{"formula": "N-for-O substitution near the interface of a-SiO2 capping a-InGaZnO4 (model 2)", "case": "3.5 Å into the amorphous InGaZnO4 from interface 1", "xc": "HISS", "remark": "one site in one model; a metastable level in HSE06; the defect moves or rebonds away from this site; an unsure charge correction; the same calculation in HSE06 missed its lab check", "(+7/+6) charge transition level above the a-InGaZnO4 VBM [eV]": 2.22}
{"formula": "near-interface C_O plus H in an a-Al2O3/a-InGaZnO4 stack", "case": "3.5 Å into the amorphous InGaZnO4 from interface 2", "xc": "r²SCAN", "remark": "one site in one model; one charge is only metastable; the glass itself may hold the carrier; the passivant doesn't stay bonded at the defect; includes a wider rearrangement of the stack; an unsure charge correction; the same calculation in HSE06 missed its lab check", "(+5/+1) charge transition level above the a-InGaZnO4 VBM [eV]": 1.77}
{"formula": "near-interface Si_Hf in an a-HfO2/a-InGaZnO4 stack", "case": "2.6 Å into the amorphous HfO2 from interface 1", "xc": "HSE", "remark": "one site in one model; a metastable level; this method missed its lab check", "(+1/0) charge transition level above the a-InGaZnO4 VBM [eV]": 1.31}